When a sheet of GaAl3Te2SeS is calculated with PBEsol+D3 (remark: doubtful: it includes the strain energy of another functional's geometry), the energy of mixing from Ga4Te2SeS and Al4Te2SeS as such sheets is -6.563 meV/atom.